Simulation summary

hybrid DFT (HSE06) predicts that N-decorated O vacancy near the interface of amorphous Al$_2$O$_3$ on amorphous InGa$_3$Zn$_2$O$_8$ (at a depth of 4.9 Å in amorphous InGa$_3$Zn$_2$O$_8$ from interface 1) (remark: one site in one model; the defect moves or rebonds away from this site; its depth differs with its charge) has a net spin magnetic moment in charge state +5 of 0.00 μ_B, a distance from the N atom to its nearest bonded neighbor, O, in the +5 charge state of 1.188 Å and an IAO charge of the N atom, charge state +5 of 0.36 e.
PBEsol on HSE06 geometries gives Li$_{\mathrm{Ga}}$–H$_{\mathrm{i}}$ in beta-gallium(III) oxide (charge 0, spin 1/2, on the Ga site with 4 O at a mean 1.84 Å, about C1 symmetry, nucleus: Ga with 4 O at 1.83 to 1.86 Å, 3.28 Å from the atom with the most spin) (remark: the sign means little, as η is near 1) an e²qQ/h for ⁶⁹Ga of 15.6 MHz.
RPBE on rescaled PBEsol geometries predicts that the Co impurity on the (111) surface of copper (Fm-3m) (vicinal (332) face without reconstruction, 11.7 Å terraces separated by close-packed B ledges (triangular microfacets), one ledge-attached Co adatom per 7.6 Å of ledge) has a Co magnetic moment of 1.9 μ_B.
LDA on PBEsol geometries gives amorphous Mo72Si18O10 (melt-quenched) (remark: a learned potential made the glass) a D(E$_F$) of 0.67 states/(eV atom).
r2SCAN ΔSCF on r2SCAN+rVV10 geometries predicts that a Si atom (bonded to 3 H and N; one of 3 alike) of intact adsorbed trisilylamine on a-HfO$_2$ (6.7 F/nm²) (θ = 0.84 nm⁻²) (remark: its lab check passed, but had no case like this; one small patch, and a learned potential made the glass; the surface is metastable, as it has a lower form) has a Si 2p3/2 core-level binding energy (CLBE, from the surface's pre-adsorption vacuum level, aligned to one measured peak) of 107.43 eV.
r2SCAN + one-dimensional multiphonon theory with HSE06 coupling predicts that the point defect Mn$_{\mathrm{Si}}$ in zinc-blende silicon carbide (spin-polarized, total moment 3 μB at charge state 0 and 4 μB at charge state -1) (remark: from an extrapolated curve; other routes probably dominate; such values missed their lab check badly, and real capture can be far faster) has a σ$_p$(T = 300 K) for direct multiphonon capture of a hole at a defect of charge -1 of 1.5e-20 cm².
DFT (r2SCAN) gives O interstitial in amorphous In-Zn-O (In:Zn = 5:1) (charge -1, with O bonded to In at 2.18 Å, In at 2.27 Å, Zn at 2.32 Å, In at 2.46 Å, In at 2.48 Å) (remark: a learned potential made the glass) a Bader charge of that O of -1.04 e.
RPBE//r2SCAN+rVV10 gives the reaction Zr* + 4 F* + 2 CH3COOH(g) → Zr vacancy + ZrF2(CH3COO)2(g) + 2 HF(g) at a top Zr atom (originally bonded to 6 F; already out on the surface, 6.4 Å from its lattice site) on F-terminated m-ZrO$_2$(-111) (18.0 F nm⁻²) (restructured surface, 1.33 nm² supercell) (remark: r2SCAN+rVV10 missed its lab check on which materials etch; the surface has many rebuilt forms, and lower ones may exist; the surface is metastable, as it has a lower form) an overall reaction energy, normalized per atom removed of 1.59 eV.